Calculated properties

Within r2SCAN shifted to the HSE06 gap, LaAgZnF6 (space group P4_2nm) is found to have an onset of direct absorption at 1 per μm of 5.71 eV, a theoretical onset above band gap of 1.06 eV, an onset of direct absorption at 10 per μm of 7.56 eV, a direct absorption at 589 nm of 0.00 per μm and an efficiency of an ideal solar cell 0.5 μm thick by direct absorption of 0.0 %. NaLi2GdBi2 (space group P-3m1) was studied in r²SCAN, where its sizes of spin moments (with spin-orbit coupling, Gd) equals 7.07 μB. Gadolinium-155 Mössbauer spectra of CsGd2F7 (space group Cmmm) was studied in r²SCAN, where its isomer shift against a source in SmPd3 (Gd) equals 0.59 mm/s, its quadrupole coupling (Gd) equals 2.98 mm/s, its field gradient Vzz (Gd) equals 6.77 ×10²¹ V/m² and its field gradient's asymmetry (Gd) equals 0.41. Within r2SCAN+U, Ba3Cr2WO9 (space group P63/mmc) is found to have a formation energy of -2.82 eV per atom. Bi3MnSe6 (space group R3) was studied in r2SCAN+rVV10, where its electrons per atom (filled shells, Bi 6s) equals 2.0, its band centre from the Fermi level (filled shells, Bi 6s) equals -10.54 eV, its electrons per atom (filled shells, Bi 6p) equals 2.3, its electrons per atom (filled shells, Mn 3d) equals 5.3, its band centre from the Fermi level (filled shells, Mn 3d) equals -3.27 eV and its electrons per atom (filled shells, Se 4p) equals 4.6. CrOF (space group P2_1/m) was studied in r2SCAN+U shifted to the HSE06 gap, where its refractive index at long wavelengths equals 1.86, its electronic permittivity equals 3.45, its refractive index at 589 nm equals 1.90, its birefringence at long wavelengths equals 0.044, its birefringence at 589 nm equals 0.039 and its Abbe number equals 25. LaAg3Al2 (space group Cmcm) was studied in r²SCAN, where its width of hyperbolic range equals 0.00 eV and its mean interband ε2 from 800 to 2500 nm equals 36. MgGe4V2O12 (space group P1) was studied in r2SCAN+U, where its distance to the next valence band of its spin equals 0.08 eV. Within r2SCAN shifted to the HSE06 gap, hexagonal GOS is found to have a refractive index at long wavelengths of 2.19, an electronic permittivity of 4.78, a refractive index at 589 nm of 2.24, a birefringence at long wavelengths of 0.007, a birefringence at 589 nm of 0.007 and a Abbe number of 29. In experiments on it, the refractive index is 2.2. Within r²SCAN, AmI2·2H2O (space group C2/c) is found to have a nearest neighbours (O–H) of 0.97 Å, a nearest neighbours (H–I) of 2.56 Å and a nearest neighbours (Am–O) of 2.71 Å. Within r²SCAN, Ti3Ta3Sn2 (space group R32) is found to have an elastic constant (C11) of 209 GPa, an elastic constant (C12) of 114 GPa, an elastic constant (C13) of 129 GPa, an elastic constant (C33) of 170 GPa, an elastic constant (C44) of 50.3 GPa and an elastic constant (C14) of 17.0 GPa. Ga2Cr4O9 (space group P-3c1) was studied in r2SCAN+U, where its mean Bader basin volume (Ga) equals 7.0 Å³, its mean Bader basin volume (Cr) equals 7.7 Å³ and its mean Bader basin volume (O) equals 11.2 Å³. RhPd5Zn6 (space group Cmmm) was studied in r²SCAN, where its absorption of a small sphere in water (400 to 700 nm) equals 22 μm²/μm³ and its absorption of a small sphere in water (700 to 1350 nm) equals 6.2 μm²/μm³. Ca2IrCuN (space group P4/mmm) was studied in r²SCAN, where its quadrupole coupling size (Cu) equals 3.28 MHz, its highest NQR line (Cu) equals 1.64 MHz, its field gradient Vzz (N) equals -3.33 ×10²¹ V/m², its field gradient's asymmetry (N) equals 0.00, its quadrupole coupling size (N) equals 1.65 MHz and its highest NQR line (N) equals 1.24 MHz. Within r²SCAN, La2Mg3Ni2Al (space group Cm) is found to have a resistivity times mean free path along worst axis of 45.9 ×10⁻¹⁶ Ω m². PbMnIn2I6 (space group R3) was studied in r2SCAN+U+rVV10, where its sizes of spin moments (with spin-orbit coupling, Mn) equals 4.60 μB. Within r²SCAN, Cr3S4 (space group Fd-3m) is found to have an electrons per atom (filled shells, Cr 3d) of 4.7, a band centre from the Fermi level (filled shells, Cr 3d) of -2.47 eV, an electrons per atom (filled shells, S 3p) of 4.7 and a band centre from the Fermi level (filled shells, S 3p) of -3.80 eV. Co2Te3Se (space group C2/m) was studied in HSE, where its theoretical band gap with spin-orbit coupling equals 0.00 eV. Sr2Pt3Ga4Ge (space group P-4m2) was studied in r²SCAN, where its electrons per atom (filled shells, Ge 4s) equals 1.4, its band centre from the Fermi level (filled shells, Ge 4s) equals -8.37 eV, its electrons per atom (filled shells, Ge 4p) equals 2.9 and its band centre from the Fermi level (filled shells, Ge 4p) equals -3.59 eV. CsInAl2Cl8 (space group R-3) was studied in r2SCAN+rVV10, where its hole mass (in the ab plane) equals 8.7 m_e and its hole mass (along c) equals 30 m_e. Gd2GeBr2 (space group P-3m1) was studied in r2SCAN+rVV10, where its energy above hull equals 0.0 meV/atom, its cohesive energy equals 4.76 eV/atom and its density equals 6.16 g/cm³. NH4MgBr3 (space group P6_3) was studied in r2SCAN+rVV10 shifted to the HSE06 gap, where its refractive index at 589 nm (across c) equals 1.78 and its refractive index at 589 nm (along c) equals 1.75. Within r2SCAN+rVV10 shifted to the HSE06 gap, Rb5LiO2Se (space group P4/mmm) is found to have a theoretical onset above band gap of 0.34 eV, an onset of direct absorption at 10 per μm of 3.39 eV, a direct absorption at 589 nm of 0.00 per μm and an efficiency of an ideal solar cell 0.5 μm thick by direct absorption of 11.9 %. Within r²SCAN, SrPtZn2 (space group R3m) is found to have a nearest neighbours (Pt–Zn) of 2.54 Å, a nearest neighbours (Zn–Zn) of 2.63 Å and a nearest neighbours (Sr–Zn) of 3.05 Å.